Simulation summary

[r2SCAN with HSE06 band edges] MoAl5 on AlGaAs2(110) (remark: this method failed its lab check): electron barrier height = 0.78 eV, hole barrier height = 0.96 eV
[r2SCAN with HSE06 band edges] IrSi/AlGaAs₂(110) metal-semiconductor junction (remark: this method failed a lab check: a barrier's change between two contacts on one III–V crystal; this method failed a lab check: a barrier's change between two nitrides or other such compounds on Si or Ge): electron barrier height = 0.92 eV, hole barrier height = 0.82 eV
[r2SCAN with hybrid band edges] a-Ge₀.₇Si₀.₃O₂/4H-SiC insulator-semiconductor interface (remark: a learned potential made the glass; this method failed a lab check: barrier for electrons): conduction band offset (CBO, Ge₀.₇Si₀.₃O₂ relative to 4H-SiC) = 0.499 eV
[r2SCAN+rVV10 with HSE06 band edges] LaRh₂(110) (Fd-3m)/RbHoS₂(10-11) (R-3m) stack (remark: this method failed a lab check: a barrier's change between two metals on one substrate; 4f levels left out): electron barrier height = 0.42 eV, hole barrier height = 2.74 eV
[r2SCAN with HSE06 band edges] Pt2Si on AlN(10-10) (remark: this method failed its lab check): electron barrier height = 2.33 eV, hole barrier height = 3.28 eV
[r2SCAN with HSE06 band edges] HfNi2Ga on 4H-SiC(0001) (remark: this method failed its lab check): electron barrier height = 1.08 eV, hole barrier height = 2.06 eV
[r2SCAN+rVV10 with HSE06 band edges] TiB(101) (Pnma)/Ag₄SiO₄(101) (P4₂/n) stack (remark: this method failed a lab check: a barrier's change between two metals on one substrate): electron barrier height = 0.36 eV, hole barrier height = 1.44 eV
[HSE06] PtSi(110)/Si(111), H interstitial at the interface, 1.3·10¹⁴ at./cm² (remark: another sort of site lies lower; a lone dopant may differ; an idealized interface; the same calculation in r2SCAN failed its lab check): n-type Schottky barrier height = 0.70 eV, hole Schottky barrier height = 0.45 eV
[r2SCAN+rVV10 with HSE06 band edges] P4/mbm Hf3Ge2(110) on Cm AlGa3N4(010) [wurtzite (11-20)] (remark: this method failed a lab check: a barrier's change between two metals on one substrate): electron barrier height = 1.39 eV, hole barrier height = 2.34 eV
[r2SCAN with HSE06 band edges] Ti₂Ga₃/InGaP₂(110) metal-semiconductor junction (remark: this method failed its lab check): electron barrier height = 0.78 eV, hole barrier height = 0.96 eV
[r2SCAN+rVV10 with HSE06 band edges] Pm-3m VRh3(111) on P-3m1 SnS2(0001) (remark: this method failed a lab check: a barrier's change between two metals on one substrate): electron barrier height = 0.72 eV, hole barrier height = 1.57 eV
[r2SCAN+rVV10 with HSE06 band edges] Li₃PO₄(110)/Rh(001) interface: electron barrier height = 4.81 eV